Simulation summary

Zn3S2Se (space group Cm), [100] axis strained uniaxially by -0.8% by r2SCAN → V/N 21 Å3/atom
Pb2CGe (space group R3m) by PBEsol → V/N 25 Å3/atom